First-principles data

With r2SCAN, we obtain for CaSi(PO$_4$)$_2$ (P$\bar{3}$) an E(VB) − E(VB−1) of 0.00 eV. Calculations on Y(SO$_4$)(OH) (yttrium hydroxide sulfate) (P2$_1$/c) with r2SCAN yield an E(VB) − E(VB−1) of 0.00 eV. With r2SCAN+rVV10, we obtain for K$_9$BiP$_4$S$_{16}$ (P2$_1$2$_1$2) an E(VB) − E(VB−1) of 0.00 eV. Calculations on CdThBr$_6$ (R$\bar{3}$) with r2SCAN+rVV10 yield an E(VB) − E(VB−1) of 0.00 eV. Calculations on BiTe2Br4 (P-1) with r2SCAN+rVV10 yield an E(VB) − E(VB−1) of 0.01 eV. With r2SCAN, we obtain for BaLu$_2$F$_8$ (C2/m) an E(VB) − E(VB−1) of 0.07 eV. Calculations on Rb$_2$Tl$_4$O$_7$ (P$\bar{3}$1m) with r2SCAN yield an E(VB) − E(VB−1) of 0.00 eV. Calculations on LuAG (lutetium aluminum garnet) with r2SCAN yield an E(VB) − E(VB−1) of 0.00 eV. Calculations on Ge3As2Se6 (R-3m) with r2SCAN+rVV10 yield an E(VB) − E(VB−1) of 0.37 eV. Calculations on Cs$_4$H$_2$S (I$\bar{4}$2d) with r2SCAN+rVV10 yield an E(VB) − E(VB−1) of 0.10 eV. Calculations on Rb$_6$CaCl$_8$ (R$\bar{3}$) with r2SCAN+rVV10 yield an E(VB) − E(VB−1) of 0.00 eV. Calculations on Sr$_3$PbBr$_6$Cl$_2$ (C2/m) with r2SCAN+rVV10 yield an E(VB) − E(VB−1) of 0.41 eV. With r2SCAN, we obtain for CaBiF5 (C2/c) an E(VB) − E(VB−1) of 0.42 eV. With r2SCAN, we obtain for CaAsS3 (P21/c) an E(VB) − E(VB−1) of 0.00 eV. Calculations on BaNd$_2$Ti$_3$O$_{10}$ (Cmcm) with r2SCAN yield an E(VB) − E(VB−1) of 0.04 eV. Calculations on LiGeBS$_4$ (I$\bar{4}$) with r2SCAN yield an E(VB) − E(VB−1) of 0.36 eV. Calculations on LiTl2CuTe2 (Ibam) with r2SCAN+rVV10 yield an E(VB) − E(VB−1) of 0.16 eV. With r2SCAN+rVV10, we obtain for CH$_3$NdO$_7$S (P4$_3$) an E(VB) − E(VB−1) of 0.06 eV. Calculations on Lu$_2$WO$_6$ (C2/c) with r2SCAN yield an E(VB) − E(VB−1) of 0.20 eV. With r2SCAN+rVV10, we obtain for LiSrBi (Pnma) an E(VB) − E(VB−1) of 0.06 eV. Calculations on C$_3$H$_6$N$_2$O$_2$S (P2$_1$/c) with r2SCAN+rVV10 yield an E(VB) − E(VB−1) of 0.00 eV. With r2SCAN, we obtain for Cu$_2$CdSiSe$_3$S (Cm) an E(VB) − E(VB−1) of 0.00 eV. With r2SCAN, we obtain for La$_2$Si$_2$O$_7$ (lanthanum pyrosilicate) (C2/m) an E(VB) − E(VB−1) of 0.10 eV. Calculations on CsK$_2$TeF (P4/mmm) with r2SCAN+rVV10 yield an E(VB) − E(VB−1) of 0.00 eV.